Computed values

AgAu8(110) surface (#139), film 6.1 angstroms in thickness by DFT-PBEsol => surface energy σ 1.2 J/m²
Sn2Pb2MgS5(11-20) surface (#160), film 6.0 angstroms in thickness by DFT (r2SCAN) => surface energy σ 0.4 J/m²
β-TeO3(10-10) surface, film 5.7 angstroms in thickness by HISS (remark: doubtful: it includes the strain energy of another functional's geometry) => surface energy σ 1.5 J/m²
La4InGa3 (R-3m), (11-20) surface, 8.0 Å film by HSE12s (remark: doubtful: it includes the strain energy of another functional's geometry) => surface energy σ 0.9 J/m²
NiPd6Co2(001) surface (#69), film 11.4 angstroms in thickness by EAM (force field) => surface energy σ 1.7 J/m²
HgCdO2(11-20) surface (#166), film 5.2 angstroms in thickness by TPSS (remark: doubtful: it includes the strain energy of another functional's geometry) => surface energy σ 0.4 J/m²
kotulskite (PdTe), (10-10) facet, film 10.8 angstroms in thickness by SCAN+rVV10 => surface energy σ 0.7 J/m²
SnPb3S3Se(11-20) surface (#160), film 8.4 angstroms in thickness by HISS+SOC (remark: doubtful: it includes the strain energy of another functional's geometry) => surface energy σ 0.1 J/m²
SrSb2(110) surface (#11), film 6.4 angstroms in thickness by optB88-vdW (remark: doubtful: it includes the strain energy of another functional's geometry) => surface energy σ 0.6 J/m²
HfNiSi (R-3m), (10-11) surface, 3.5 Å film by HSE12s (remark: doubtful: it includes the strain energy of another functional's geometry) => surface energy σ 1.9 J/m²
ScLuLa2O6(11-20) surface (#187), film 7.5 angstroms in thickness by SevenNet-0 (machine-learned potential) => surface energy σ 0.9 J/m²
PtZr2Mg(110) surface (#99), film 4.7 angstroms in thickness by PET-OMAD-S (machine-learned potential) => surface energy σ 1.4 J/m²